Q: What does vdW-DF-C09 give for monoclinic KRbS5 [#8]?
A: The volume is 28 Å3/atom.